Within HSE, ZrNbMo2SiGe (P21) (superlattice with a 2 + 2 repeat) is found to have a calculated band-gap energy of 0.00 eV.